r²SCAN+rVV10 run on α-cristobalite SiO2(101) with 4.9 single silanols per nm², C atom (in C8H19MoN2O; bonded to 3 H and C; one of 6 alike) of the adsorbed product of the step O-Mo(NtBu)2(NMe2)* + H2O → O-Mo(NtBu)2(OH)* + HNMe2 (earlier: Mo(NtBu)2(NMe2)2 binds at O-H and loses NMe2 as HNMe2), coverage 0.61 per nm² (remark: the product may have lower forms) finished: C–H bond length = 1.09 Å, r(C-C) = 1.53 Å, vertical offset Δz from the highest non-H atom of the pre-adsorption surface = 1.6 Å
r²SCAN+rVV10 run on clean Rh(111) surface, C atom (bonded to H, O and 2 C) of intact adsorbed AlMe2(OiPr), areal coverage of 1.01 per square nanometer (remark: partly dissociated, with a bond stretched by over 18%; at best metastable, as a reacted form is lower) finished: C–H bond length = 1.11 Å, C–O bond length = 1.43 Å, r(C-C) = 1.51 Å, vertical offset Δz from the highest non-H atom of the pre-adsorption surface = 3.0 Å
r²SCAN+rVV10 run on clean Ru(0001) surface, C atom (bonded to 3 H and Si; one of 3 alike) of intact adsorbed SiMe3(OMe), areal coverage of 0.99 per square nanometer finished: C–H bond length = 1.09 Å, C–Si bond length = 1.87 Å, vertical offset Δz from the highest non-H atom of the pre-adsorption surface = 5.1 Å
r²SCAN+rVV10 run on clean Mo(110) surface, C atom (in C8H10O2Ru; bonded to 2 H, C and Ru; one of 2 alike) of the adsorbed product of the step Ru(dmbd)(CO)3 → Ru(dmbd)(CO)2* + CO* (dmbd = 2,3-dimethylbutadiene), areal coverage of 0.89 per square nanometer (remark: the product may have lower forms) finished: C–H bond length = 1.08 Å, r(C-C) = 1.43 Å, C–Ru bond length = 2.17 Å, vertical offset Δz from the highest non-H atom of the pre-adsorption surface = 4.0 Å
r²SCAN+rVV10 run on a-Al2O3 with OH coverage of 7.2 nm⁻², C atom (bonded to 3 H and C) of intact adsorbed EtSH, areal coverage of 0.90 per square nanometer (remark: one small patch, and a learned potential made the glass; the surface is metastable, as it has a lower form) finished: C–H bond length = 1.09 Å, r(C-C) = 1.51 Å, vertical offset Δz from the highest non-H atom of the pre-adsorption surface = 0.9 Å
r²SCAN+rVV10 run on bare Si(100), with buckled dimers (p(2×2)), C atom (bonded to 3 H and C) of intact adsorbed HNEtMe, coverage 0.85 per nm² finished: C–H bond length = 1.09 Å, r(C-C) = 1.51 Å, vertical offset Δz from the highest non-H atom of the pre-adsorption surface = 2.7 Å
r²SCAN+rVV10 run on a-HfO2 with OH coverage of 6.7 nm⁻², C atom (bonded to H, 2 C and Mg; one of 6 alike) of intact adsorbed MgCp2, areal coverage of 0.84 per square nanometer (remark: one small patch, and a learned potential made the glass; partly dissociated, with a bond stretched by over 18%) finished: C–H bond length = 1.08 Å, shortest C-C bond distance = 1.41 Å, longest C–C bond length = 1.42 Å, C–Mg bond length = 2.42 Å, vertical offset Δz from the highest non-H atom of the pre-adsorption surface = 1.9 Å
r²SCAN+rVV10 run on β-Si3N4 (0001) with surface densities of 6.0 nm⁻² for NH2 and 6.0 nm⁻² for NH, C atom (in C2H7AlN; bonded to 3 H and C) of the adsorbed product of the step N-AlEt2* + NH3 → N-AlEt(NH2)* + C2H6 (earlier: AlEt3 monomer binds at N-H and loses Et as C2H6), areal coverage of 0.67 per square nanometer (remark: the product may have lower forms) finished: C–H bond length = 1.10 Å, r(C-C) = 1.53 Å, vertical offset Δz from the highest non-H atom of the pre-adsorption surface = 2.6 Å
r²SCAN+rVV10 run on bare RuAl(110), C atom (in C12H13Ru; bonded to H, 2 C and Ru, and to Ru of the surface) of reacted (benzene)(1,3-cyclohexadiene)ruthenium (split into C12H13Ru (on Al and Ru) and H (on Ru)), coverage 1.00 per nm² (remark: other products may be lower) finished: C–H bond length = 1.19 Å, shortest C-C bond distance = 1.42 Å, longest C–C bond length = 1.45 Å, C–Ru bond length = 2.09 Å, C–Ru bond length to the surface = 2.20 Å, vertical offset Δz from the highest non-H atom of the pre-adsorption surface = 2.2 Å
r²SCAN+rVV10 run on clean TiN(100) surface, C atom (bonded to 2 H and 2 C) of intact adsorbed Si(nPr)Cl3, areal coverage of 0.86 per square nanometer (remark: at best metastable, as a reacted form is lower; a bond of the surface opens) finished: C–H bond length = 1.10 Å, shortest C-C bond distance = 1.52 Å, longest C–C bond length = 1.53 Å, vertical offset Δz from the highest non-H atom of the pre-adsorption surface = 2.9 Å
r²SCAN+rVV10 run on clean Ir(111) surface, C atom (bonded to H, 2 C and Zr; one of 5 alike) of intact adsorbed ZrCp(NMe2)3, areal coverage of 0.98 per square nanometer (remark: at best metastable, as a reacted form is lower) finished: C–H bond length = 1.08 Å, shortest C-C bond distance = 1.40 Å, longest C–C bond length = 1.42 Å, C–Zr bond length = 2.65 Å, vertical offset Δz from the highest non-H atom of the pre-adsorption surface = 5.2 Å